Calculated properties

DD-PBE0 on r²SCAN geometries predicts that an extra Mo atom in amorphous SiO2 of ordinary density, built by bond switching (charge 0, mean over cells) (remark: not checked against measurements; the glass is a bond-switching model) has a barrier to diffuse 10 Å from its lowest-energy site of 2.36 eV.

DD-PBE0 on r²SCAN geometries predicts that Mo interstitial in a-Ta₃N₅ (charge 0, mean over cells) (remark: not checked against measurements; a learned potential made the glass; charge or spin leaves the guest in some cells; a saddle is unconfirmed) has a barrier to diffuse 10 Å from its lowest-energy site of 3.72 eV.

HSE06 on r²SCAN geometries gives Ni interstitial in a-LaAlO₃ (charge +2, mean over cells) (remark: not checked against measurements; a learned potential made the glass; a lower path may be missing; an electronic state is unsure) a barrier to diffuse 10 Å from its lowest-energy site of 2.59 eV.

DFT (r2SCAN) predicts that Ir interstitial in a-CaMgSi₂O₆ (charge +1, mean over cells) (remark: not checked against measurements; a learned potential made the glass) has a barrier to diffuse 10 Å from its lowest-energy site of 3.10 eV.